DFT results

r2SCAN ΔSCF on r2SCAN+rVV10 geometries gives a Si atom (bonded to 3 Cl and Si) of intact adsorbed Si2Cl6 on am-HfO2 with a surface OH concentration of 6.7 per nm² (0.84 nm⁻² coverage) (remark: not checked against measurements; one small patch, and a learned potential made the glass; at best metastable, as a reacted form is lower) a Si 2p3/2 binding energy minus that of Si bonded to 3 Cl and Si in gaseous Si2Cl6 of -2.70 eV, an initial-state contribution to the Si 2p3/2 core-level shift relative to Si bonded to 3 Cl and Si in gas-phase Si2Cl6 of -1.78 eV and a Si 2p3/2 BE shift due to final-state effects (ref. Si bound to 3 Cl and Si in Si2Cl6 vapour) of -0.92 eV.

HSE06 ΔSCF on r2SCAN+rVV10 geometries predicts that a Si atom (bonded to 3 Cl and Si, and to O of the surface) of intact adsorbed Si2Cl6 on β-Si3N4(0001) with 6.0 OH and 6.0 NH per nm² (coverage 0.67 per nm²) (remark: not checked against measurements; the surface is metastable, as it has a lower form; partly dissociated, with a bond stretched by over 18%; a bond of the surface opens) has a Si 2p3/2 binding energy minus that of Si bonded to 3 Cl and Si in gaseous Si2Cl6 of -0.98 eV.